With r2SCAN meta-GGA, we obtain for PtAg (Fd-3m) an atomic volume of 16 Å3/atom. Calculations on K2MgCl4 (I4/mmm) with r2SCAN meta-GGA yield an electronic dielectric permittivity εel (r2SCAN meta-GGA) of 2.45. Calculations on the (11-21) surface of BaPt (P-6m2) with DFT (PBE) yield a surface formation energy of 0.4 J m-2. With HSE06+D3, we obtain for MgIn2Se4 (R-3m) an atomic volume of 26 Å3/atom.